DFT results

low-density a-InGaZnO4 (ρ = 5.24 g/cm³), Ga atom (bonded to 4 O at 1.81 to 1.87 Å), pristine structure from quench run 7 by LAK on r2SCAN geometries (remark: such values missed their lab check; a learned potential made the glass) => quadrupole coupling C_Q of ⁷¹Ga -17.0 MHz